Q: What does DFT-PBEsol give for the Ba₂La₄O₂Sb₃(101) surface (I4/mmm, #139) (t_film = 9.7 Å)?
A: The surface energy per unit area is 0.76 J/m2.

Q: What does DFT-PBEsol give for the P_{C} defect in CSc₅ (R-3m, #166) (on 1 of 4 sublattice sites)?
A: The DOS near E_F (about ±0.4 eV) is 1.343 states/eV per atom.

Q: What does r2SCAN+D3(BJ) give for a sheet of mercury(II) selenide (Pnma, #62) (layer count 1) (remark: doubtful: it relaxed to a cell whose proportions differ from the given one's by over 8%)?
A: The ionization potential (IP) is 5.35 eV.
Experimentally, HgSe (F-43m) has an ionisation energy of 5.8 eV (photoelectric threshold).

Q: What does SCAN+rVV10 give for CrIr₂ (Cmcm, #63)?
A: The DOS near E_F (about ±0.2 eV) is 0.664 states/eV per atom.

Q: What does SG4 give for GeSn₃Y₃ (Cmcm, #63)?
A: The calculated energy gap is 0.00 eV.

Task: estimate the DFT-r2SCAN result for the Ni_{Co} defect in CoFe₂ (P-3m1, #164) (on 1 of 9 sublattice sites).
Answer: DOS near E_F (about ±0.4 eV) 0.525 states/eV per atom, degree of spin polarisation around E_F -50.42 %, total magnetic moment per cell 65.8 μB and largest atomic spin magnetic moment 2.893 μB

Task: estimate the DFT-HSE06 result for Ge substituting for Pd in TiPd2 (I4/mmm) (1 in 18).
Answer: DOS near E_F (about ±0.4 eV) 0.354 states/eV per atom

Q: What does r2SCAN+SOC give for the IrKSe₂(11-20) surface (R-3m, #166) (t_film = 7.7 Å) (remark: doubtful: it includes the strain energy of another functional's geometry)?
A: The surface energy per unit area is 0.78 J/m2.

Task: estimate the vdW-DF3-opt2 result for C₂Hf₄InMg (P-6m2, #187).
Answer: DOS near E_F (about ±0.4 eV) 0.479 states/eV per atom

Task: estimate the DFT-PBEsol result for the In_{Ge} defect (6-fold site) in Ge₇Ta₁₀ (P-31m, #162) (on 1 of 14 sublattice sites).
Answer: DOS near E_F (about ±0.4 eV) 0.493 states/eV per atom

Task: estimate the r2SCAN+D3(BJ)+SOC result for HfZr2C3 (I4/mmm).
Answer: DOS near E_F (about ±0.2 eV) 0.119 states/eV per atom

Q: What does DFT-r2SCAN give for the lead(II) titanate(010) surface (C2/m, #12) (t_film = 7.6 Å)?
A: The calculated energy gap is 2.85 eV.

Q: What does DFT-HSE06 give for the Tl_{In} defect (site 2 of 4) in In₅Rh (Pmma, #51) (on 1 of 20 sublattice sites)?
A: The ΔE_sub is 0.13 eV.

Q: What does DFT-PBEsol give for a (010) film of BaSr2FeO5 (about 12 Å thick (on the ordered crystal's own axes)) (remark: doubtful)?
A: The vacuum work function is 3.56 eV.

Q: What does SG4 give for AsIn₃Te₄Zn (P1, #1)?
A: The calculated largest E_g near the Fermi energy is 0.655 eV and the calculated HOMO-LUMO gap is 0.655 eV.

Q: What does LDA+U give for the barium manganese tetrafluoride(010) surface (Cmc2₁, #36) (t_film = 15.1 Å) (remark: not the ground state)?
A: The largest atomic spin magnetic moment is 4.651 μB.